Calculated properties

| Formula | Symmetry | Case | Theory | Remark | Result |
|---|---|---|---|---|---|
| AlPbF7 | P21, monoclinic | - | r2SCAN meta-GGA | the crystal is unstable | energy to give off F2 1.35 eV per molecule |
| MnBeF6 | Cc, monoclinic | species: F2, start: crystal | r2SCAN+U | the crystal is unstable | energy to give off F2 2.04 eV per molecule |
| ZnPdF6 | R-3 | - | r2SCAN meta-GGA | - | energy to give off F2 3.02 eV per molecule; mass that the first step gives off as F2 6.6 % |